Relaxed structures from a DFT study of the reaction TiCl* → Ti* + Cl* on Al-terminated Al3Ti(110) precovered with 5.7 Al(CH3) per nm²

They can include metastable forms and reference structures, such as a clean host or a free molecule. Learned potentials proposed many of the starting structures, and made any amorphous part.

A slab (Al74C8H24Ti18), relaxed in rev-vdW-DF2 with the first 48 atoms held:
124
Lattice="10.842 0 0 -2.7105 12.9145 0 0 0 25" pbc="T T F"
Al 1.355 2.152 6
Al 4.066 2.152 6
Al 6.776 2.152 6
Al 9.487 2.152 6
Al -1.355 6.457 6
Al 1.355 6.457 6
Al 4.066 6.457 6
Al 6.776 6.457 6
Al -1.355 10.762 6
Al 1.355 10.762 6
Al 4.066 10.762 6
Al 6.776 10.762 6
Al 0 0 7.355
Ti 2.711 0 7.355
Al 5.421 0 7.355
Ti 8.132 0 7.355
Ti 0 4.305 7.355
Al 2.71 4.305 7.355
Ti 5.421 4.305 7.355
Al 8.132 4.305 7.355
Al 0 8.61 7.355
Ti 2.711 8.61 7.355
Al 5.421 8.61 7.355
Ti 8.131 8.61 7.355
Al 1.355 2.152 8.71
Al 4.066 2.152 8.71
Al 6.776 2.152 8.71
Al 9.487 2.152 8.71
Al -1.355 6.457 8.71
Al 1.355 6.457 8.71
Al 4.066 6.457 8.71
Al 6.776 6.457 8.71
Al -1.355 10.762 8.71
Al 1.355 10.762 8.71
Al 4.066 10.762 8.71
Al 6.776 10.762 8.71
Ti 0 0 10.066
Al 2.711 0 10.066
Ti 5.421 0 10.066
Al 8.132 0 10.066
Al 0 4.305 10.066
Ti 2.71 4.305 10.066
Al 5.421 4.305 10.066
Ti 8.132 4.305 10.066
Ti 0 8.61 10.066
Al 2.711 8.61 10.066
Ti 5.421 8.61 10.066
Al 8.131 8.61 10.066
Al 4.064 2.141 11.413
Al 6.774 2.16 11.387
Al 9.485 2.151 11.436
Al -1.349 6.463 11.399
Al 4.084 6.459 11.404
Al 6.792 6.451 11.41
Al -1.347 10.766 11.433
Al 1.373 10.762 11.431
Al 4.076 10.758 11.373
Al 6.784 10.772 11.436
Al 1.341 2.13 11.459
Al 1.363 6.477 11.456
Al 2.718 4.302 12.672
Ti 2.789 8.606 12.681
Al 0.063 8.652 12.746
Ti 5.381 12.913 12.725
Ti 0.004 4.326 12.824
Ti 5.41 4.311 12.849
Ti 8.16 8.597 12.803
Ti 0.012 12.895 12.765
Al 8.115 12.903 12.833
Al 5.473 8.638 12.925
Al 2.696 12.866 12.941
Al 8.108 4.255 12.976
Al 6.709 2.107 14.024
Al -1.365 6.503 14.025
Al 4.078 6.513 14.043
Al 4.056 10.764 13.982
Al 4.047 2.077 14.053
Al 6.783 6.475 14.066
Al 1.331 10.715 14.145
Al 6.75 10.735 14.135
Al 9.411 2.021 14.152
Al 1.332 2.117 14.218
Al 1.327 6.568 14.194
Al -1.346 10.782 14.162
Al 2.736 4.338 15.251
Al -0.49 4.185 15.413
Al 2.649 8.649 15.428
Al 5.767 12.806 15.543
Al -0.123 8.619 15.582
Al -0.457 12.871 15.586
Al -0.074 1.266 16.415
Al 8.058 11.464 16.361
H 6.198 0.072 16.79
H 4.62 8.73 17.108
C 4.529 12.818 17.1
C 3.381 0.018 17.23
H 4.054 0.891 17.23
C 2.988 4.33 17.22
C 9.756 4.703 17.228
H 9.236 5.671 17.185
C 3.524 8.661 17.208
H 1.298 12.03 17.315
H 4.02 4.649 17.433
C -0.765 8.383 17.443
H 9.007 8.15 17.532
H 2.833 3.323 17.635
H 9.061 3.957 17.639
H 4.573 11.852 17.63
H 2.298 5.032 17.713
H 7.513 0.691 17.821
H 3.288 7.745 17.771
H 3.18 9.522 17.803
H -0.242 4.804 17.927
H -0.189 7.555 17.887
H -0.558 9.293 18.028
H 2.754 0.079 18.133
H 7.368 9.71 18.163
C 7.744 10.743 18.182
C -0.017 1.72 18.352
H 0.613 2.593 18.573
H 9.817 1.918 18.749
H 6.977 11.372 18.662
H -2.197 10.767 18.812
H 0.394 0.858 18.903
